Calculated properties

Within a collision-limit estimate on PBE0-D3(BJ), the gas-phase reaction AlMeCl2(NMe3) → AlMeCl2 + NMe3 (remark: not checked against measurements) is found to have an upper-bound log10 k(p→∞) at 200 °C, with k in s⁻¹ of 2.3, an upper-bound log10 k(p→∞) at 300 °C, with k in s⁻¹ of 5.2 and an upper-bound log10 k(p→∞) at 400 °C, with k in s⁻¹ of 7.3.
An O atom (bonded to 2 In and 2 Ga; 3.89 Å from the defect) at interstitial H (charge -1; as a hydroxyl; nearest metals Ga at 2.3 Å, Ga at 2.6 Å, In at 2.6 Å, Ga at 2.6 Å and In at 2.7 Å) in amorphous indium-gallium oxide (1:1 In:Ga) was studied in HSE06 on r2SCAN geometries (remark: such values missed their lab check; a learned potential made the glass; metals trap two of the electrons, and in HSE06 such forms are almost never as stable as charge +1; includes a lasting rearrangement of the glass), where its ¹⁷O quadrupole coupling constant (C_Q) equals -2.14 MHz.
Within DD-r2SCAN, Al on Ga's site next to interstitial O in InGaZnO4 (space group P2/m) (with its cations ordered, net spin 1 μB at charge -1 and 0 μB at charge -2, in a metastable form at charge -2) (remark: one charge is never the lowest (negative U); the pair isn't bound at some charges) is found to have a total mass-weighted distortion ΔQ (-1/-2) of 6.50 amu^½ Å and a ΔR_max between charge states -1 and -2 of 0.76 Å.
the N in-diffusion saddle point at the (100)-oriented Cu surface (the most weakly bound atom of an adsorbed layer of 5.1 N atoms/nm² (3 per cell), with the others left on the surface, between its most stable site on the surface and that up to 2.15 Å deep) was studied in rev-vdW-DF2, where its Δr_max of the host atoms (due to all N in the cell) equals 1.25 Å and its substrate deformation energy per supercell caused by all its N atoms equals 1.54 eV.
Within r²SCAN, vanadium (V, which isn't a vacancy) on Al's site in wurtzite AlN (space group P63mc) (net spin 0 μB at charge +2 and 1 μB at charge +1) (remark: such energies were too low in their lab check) is found to have a photon energy of vertical emission on electron capture at charge +2, if radiative of 3.01 eV, a vertical optical transition energy for electron ionization at q = +1 of 4.44 eV, a vertical emission energy for radiative capture of a hole by the defect in charge state +1 of 0.46 eV and a vertical valence-band-to-defect transition energy, initial charge +2 of 1.89 eV.
Within PW6B95-D3(BJ)//ωB97X-D3(BJ), the gas-phase abstraction SiH(N(CH3)2)3 + NH2 → Si(N(CH3)2)3 + NH3 is found to have a 298 K reaction enthalpy of -57.4 kJ mol⁻¹.
the gas-phase dissociative electron attachment e⁻ + Sb(tBu)Cl2 → Sb(tBu)Cl + Cl⁻ was studied in r2SCAN-D4//ωB97X-D3(BJ) (remark: not checked against measurements), where its 0 K thermochemical threshold energy equals -0.07 eV.
cyclo[CH(SiI2)CHCHCHCH](ads) → cyclo[CH(SiI)CHCHCHCH](ads) + I(ads) on Si-terminated C49-phase TiSi2(021) (axis convention a < c < b) was studied in harmonic transition-state theory on rev-vdW-DF2 (remark: this method missed its lab check on barriers), where its base-10 logarithm of the forward reaction rate constant in s⁻¹ at 200 °C equals 12.0, its base-10 logarithm of the forward reaction rate constant in s⁻¹ at 300 °C equals 12.3, its base-10 logarithm of the forward reaction rate constant in s⁻¹ at 400 °C equals 12.4 and its log10 of the reverse rate constant in s⁻¹ at 300 °C, per site at unit coverages equals 3.1.
The band of the scissor of NH2 bonded to two Ir (2 modes per cell) at the reacting site after the step N2H4 → NH2* + NH2* (N2H4 dissociates at its N-N bond) on bare Ir(111) (1.0 nm² cell) was studied in r2SCAN+rVV10 (remark: such values missed their lab check in r2SCAN+rVV10; the product may have lower forms), where its harmonic vibrational frequency (intensity-weighted average) equals 1531 1/cm and its harmonic frequency with H replaced by D equals 1129 1/cm.
Al(N(CH3)2)2(Me-amd) adsorbed on Al-terminated Ni2Al3(10-11) (Me-amd: N,N'-dimethylacetamidinate) was studied in detailed balance with unit sticking on optB88-vdW//rev-vdW-DF2 (remark: the same calculation in rev-vdW-DF2 missed its lab check on binding energies), where its log10 k_des(200 °C) in s⁻¹ equals -11.8, its log10 k_des(300 °C) in s⁻¹ equals -5.8 and its log10 k_des(400 °C) in s⁻¹ equals -1.5.
Within transition-state theory with Eckart tunneling on PBE0-D3(BJ)//ωB97X-D3(BJ), the gas-phase ligand metathesis Ti(CH3CH(CH3)O)4 + SiH2Cl2 ⟶ Ti(CH3CH(CH3)O)3Cl + SiH2ClOCH(CH3)2 (remark: not checked against measurements; overstated, as the saddle lies below the reactants) is found to have a log10 k_HPL at 100 °C (k in cm³/molecule/s) of -17.3, a log10 k_HPL at 200 °C (k in cm³/molecule/s) of -17.1, a log10 k_HPL at 300 °C (k in cm³/molecule/s) of -16.9 and a log10 k_HPL at 400 °C (k in cm³/molecule/s) of -16.8.
Within TASK on r2SCAN geometries, Cd-doped 4H-SiC (P6₃mc, 3.0×10²¹ cm⁻³, 6.25% of Si sites substituted) (periodic array of neutral dopants, site beside 4 C (hexagonal), at the undoped r2SCAN lattice, site symmetry 3m, no spin-orbit coupling) (remark: not checked against measurements; another form is close in energy, and other methods may prefer it) is found to have a magnetic moment per dopant atom of 0.30 Bohr magnetons, a magnetic moment of the cadmium atom of 0.04 Bohr magnetons and a magnetic moment on the nearest neighbors of Cd of 0.16 Bohr magnetons.
Li_Ti in cubic strontium titanate (space group Pm-3m, cubic) (in the growth that favours it most, with chemical potentials relative to the elements of -2.54 eV for Li and -8.87 eV for Ti) was studied in r2SCAN with HSE06 band edges (remark: not checked against measurements), where its formation energy E_f of the defect with charge +1 for a Fermi level at the top of the valence band equals 2.84 eV, its formation energy E_f of the defect with charge 0 for a Fermi level at the top of the valence band equals 3.42 eV, its formation energy E_f of the defect with charge -3 for a Fermi level at the top of the valence band equals 5.66 eV and its formation energy with the Fermi level at midgap equals 0.66 eV.
A free-standing 1.17 nm thick (110) film of Nb (niobium) (space group Im-3m, cubic) (5 atomic layers, with 6.4 F atoms/nm² adsorbed in an ordered layer on the top face, 300 K, current along [1-1-1]) was studied in RPBE on rescaled r2SCAN geometries (remark: not checked against measurements), where its width-normalised Sharvin conductance G_Sh/W equals 16.8 G₀/nm, its Sharvin conductance per unit area equals 1.10 ×10¹⁵ S/m², its ballistic conductance per unit area normalised by its bulk value equals 0.600, its σ/σ_bulk (same constant τ) equals 0.391 and its fraction of the adsorbate-free film's ballistic conductance along the same lattice direction equals 0.816.
Hf0.75Zr0.25O2 in the tetragonal P42/nmc structure with Mg replacing 6.25% of the cations, charge-balanced by vacancies on 3.12% of the O sites (stress-free, one quasi-random Hf23Zr7Mg2O62 cell) was studied in r2SCAN+rVV10 (remark: the tetragonal cell is distorted, and is tetragonal only on average), where its average transverse effective charge Z*_T of Mg equals 2.25 e, its average transverse effective charge Z*_T of Hf equals 5.16 e, its average transverse effective charge Z*_T of Zr equals 5.30 e and its average transverse effective charge Z*_T of O equals -2.59 e.
Within HSE06//r2SCAN+rVV10, the reaction OH(surface) + 1/2 Cl2(g) → Cl(surface) + 1/2 O2(g) + 1/2 H2(g) on Ge(100)-(2×1), with one OH and one H on each dimer, and every OH on the same side of the row, after replacing 2.3 OH per nm² by Cl (1.28 nm² cell) (remark: r2SCAN+rVV10 missed its lab check on metals) is found to have a coverage-averaged reaction energy, 0 → this coverage of 1.03 eV.
A Cl atom (bonded to 3 La of the surface) of reacted SiCl4 (split into Cl3Si (on La and O) and Cl (on La)) on clean hexagonal La2O3(0001) (coverage 0.83 per nm²) was studied in r2SCAN ΔSCF on r2SCAN+rVV10 geometries (remark: not checked against measurements; other products may be lower), where its Cl 2p3/2 binding-energy shift excluding final-state relaxation, relative to Cl bound to Si in gaseous SiCl4 equals -2.84 eV.
Within LAK on r2SCAN geometries, an O atom (bonded to 1 In and 2 Ga; 2.89 Å from the defect) at an O vacancy (charge +2; the missing O was bonded to 1 In and 2 Ga; nearest metals Ga at 1.7 Å, In at 2.4 Å, Ga at 2.9 Å, Ga at 3.0 Å and In at 3.4 Å) in amorphous In-Ga-Zn oxide (In:Ga:Zn = 3:2:1) (remark: such values missed their lab check; a learned potential made the glass; includes a lasting rearrangement of the glass) is found to have a ¹⁷O quadrupole coupling constant (C_Q) of 4.70 MHz.
Within transition-state theory on RPBE with r2SCAN+rVV10's prefactor, a single Pt adatom on Ru(0001) with both in-plane lattice constants reduced by 1.5% (remark: not checked against measurements) is found to have a hopping rate per path in the easiest direction at 25 °C of 5.7e+08 s⁻¹, a hopping rate per path in the easiest direction at 100 °C of 2.8e+09 s⁻¹, a hopping rate per path in the easiest direction at 250 °C of 1.8e+10 s⁻¹ and a hopping rate per path in the easiest direction at 400 °C of 4.9e+10 s⁻¹.
Within RPBE on rescaled r2SCAN geometries, Cl trapped at a vacancy of Nb in Nb2N (diniobium nitride) (space group P-31m, trigonal) (Cl next to 5 Nb and 4 N, including the vacancy's formation, Cl taken from HCl with release of H2, removed Nb referred to the pure element) (remark: not checked against measurements) is found to have a solution energy E_sol excluding zero-point energy of 4.13 eV and a solution energy including r2SCAN zero-point energy of 4.12 eV.
the pre-reactive complex for the protonolysis reaction MoO(CH3O)3Cl + CH3OH → MoO(CH3O)4 + HCl in the gas phase (singlet) was studied in ωB97M-V//ωB97X-D3(BJ) (remark: not checked against measurements), where its relative enthalpy at 298 K (vs. separated reactants) equals -56.5 kJ mol⁻¹.
The (Sn_Si–F_O) defect complex in alpha-quartz silica (net spin 0 μB at charge +1 and 1 μB at charge 0, in a metastable form at charge +1) was studied in DD-r2SCAN (remark: it has rearranged away from the named sites; such values missed their lab check), where its photon energy of vertical emission on electron capture at charge +1, if radiative equals 2.72 eV, its vertical optical transition energy for electron ionization at q = 0 equals 7.28 eV, its vertical emission energy for radiative capture of a hole by the defect in charge state 0 equals 3.30 eV and its vertical valence-band-to-defect transition energy, initial charge +1 equals 7.86 eV.
Within G0W0@ωB97X-D3(BJ)//ωB97X-D3(BJ), gaseous SnF4(thf) (name: tetrafluoro(tetrahydrofuran)tin) is found to have a binding energy of occupied level 1, counted from the highest, with levels of like energy grouped of 12.0 eV.
Within ωB97M-V/SMD//B3LYP-D4, the aqueous oxidation of the SiHF-Si back bond at an edge site of an H-capped Si10 cluster modelling silicon (100), by H2O2 with F⁻ (3 further explicit waters, etchant at 1 mol/L, its parts already together, multistep oxidation) (remark: this method missed its lab check; no saddle was found, so a constrained structure stands in for it) is found to have a ΔE_elec of TS1 (Si-O formation) vs. separated reactants of -14.6 kJ mol⁻¹.
Within DD-PBE0 on HSE06 geometries, the (Li_i–Sn_Hf) defect complex in m-hafnium oxide (charge 0, spin 1/2, about C1 symmetry, nucleus: Sn with 6 O at 2.05 to 2.45 Å and 1 Li at 2.40 Å, part of the defect and with the most spin) (remark: this charge is never the stable one; the isotropic part lacks core polarization) is found to have an isotropic ¹¹⁹Sn hyperfine coupling constant A_iso of -24141 MHz and an anisotropic ¹¹⁹Sn hyperfine coupling constant b (A∥ = a + 2b) of -107 MHz.
The band of the bend of NH bonded to three Ta (mixed with the symmetric Ta-N stretch of NH bonded to three Ta; the 2nd highest in wavenumber of 3 such; 10 modes per cell) on θ-TaN(0001), with a full layer of NH in the places of the next N (0.9 nm² cell) was studied in r2SCAN+rVV10 (remark: such values missed their lab check in r2SCAN+rVV10; an idealized termination), where its harmonic vibrational frequency (intensity-weighted average) equals 724 1/cm and its harmonic frequency with H replaced by D equals 620 1/cm.
Within r²SCAN, B on Si's site next to a vacancy of Si in zinc-blende SiGe (space group F-43m) (an ordered alloy, net spin 0 μB at charge +1 and 1 μB at charge 0) (remark: the same atoms are lower as another defect; one charge would lose its carrier to a band; such barriers missed their lab check, and real ones can be far lower) is found to have a classical activation energy for hole capture at charge 0, from the CC diagram of 0.03 eV and a nonradiative hole capture barrier in the Marcus approximation, charge state 0 before capture of 0.03 eV.
Within HSE, Ca_i in Si (silicon) (charge 0, spin 1, about C3v symmetry, nucleus: Si with 4 Si at 2.31 to 2.49 Å and 1 Ca at 2.56 Å, 2.56 Å from the atom with the most spin, mean of 3 alike) (remark: probably depends on the cell's size) is found to have a site spin magnetisation (Voronoi-cell integration) of 0.031 electrons, a local s-channel spin population (PAW-sphere projection) of 0.010 electrons, a site-projected net spin of p character (PAW sphere) of -0.001 electrons and a d-orbital spin population in the atom's PAW sphere of 0.004 electrons.
Within TASK on r2SCAN geometries, Hf-substituted InAs (F-43m, 3.12% Hf occupancy on the In site, 5.6×10²⁰ cm⁻³) (periodic array of neutral dopants, at the undoped r2SCAN+rVV10 lattice, no spin-orbit coupling) (remark: not checked against measurements; dopant states pin the Fermi level, so the carrier count is an estimate) is found to have a M_rms·V_cell for dopant scattering of electrons (q = 0.90 Å⁻¹, states 1.27 eV from E_c) of 130 eV Å³.
Within LAK on r2SCAN geometries, an In atom (bonded to 5 O; to 6 O without the defect; 2.57 Å from the defect) at an O vacancy (charge 0; the missing O was bonded to 3 In and 1 Ga; nearest metals In at 1.5 Å, In at 2.4 Å, Ga at 2.5 Å, In at 2.6 Å and In at 2.8 Å) in amorphous indium-gallium oxide (3:1 In:Ga) (remark: such values missed their lab check, which had only other elements; a learned potential made the glass; it may ionize in a larger cell; includes a lasting rearrangement of the glass) is found to have a ¹¹⁵In NQCC (C_Q) of 213 MHz.
Within PBEsol on HSE06 geometries, Y on Hf's site next to interstitial H in HfZrO4 (space group Pc) (polar orthorhombic phase, Hf and Zr in alternate (001) planes, charge +1, spin 1/2, about C1 symmetry, nucleus: Zr with 7 O at 2.09 to 2.27 Å, 2.11 Å from the atom with the most spin) is found to have a C_Q(⁹¹Zr) of -20.8 MHz and a site spin magnetisation (Voronoi-cell integration) of -0.008 electrons.
Within rev-vdW-DF2//r2SCAN+rVV10, the removal of one surface atom as H2O(g) on pristine rutile GeO2(110) after adsorption of 8.4 HCl/nm² (1.07 nm² cell) (remark: not checked against measurements; an upper bound; sensitive to the slab's thickness) is found to have an energy of removal at the most favourable site found, using surface ligands where any are needed of 1.02 eV.